Ti2Rh in I4/mmm by r²SCAN+SOC + Boltzmann transport (remark: the same calculation in r2SCAN missed its lab check) -> a-axis phonon-limited resistivity at 673 K 20.8 micro-ohm cm, ρ_c(673 K), phonon-limited 40.9 micro-ohm cm, direction-averaged phonon-limited resistivity at 673 K 24.9 micro-ohm cm
AlB2-type TaB2 in P6/mmm by r²SCAN+SOC + Boltzmann transport (remark: the same calculation in r2SCAN missed its lab check; the phonons aren't converged) -> a-axis phonon-limited resistivity at 673 K 34.1 micro-ohm cm, ρ_c(673 K), phonon-limited 31.7 micro-ohm cm, direction-averaged phonon-limited resistivity at 673 K 33.3 micro-ohm cm
Y2Rh3Ge in R-3m by r²SCAN + Boltzmann transport (remark: this method missed its lab check) -> a-axis phonon-limited resistivity at 673 K 93.1 micro-ohm cm, ρ_c(673 K), phonon-limited 38.1 micro-ohm cm, direction-averaged phonon-limited resistivity at 673 K 62.9 micro-ohm cm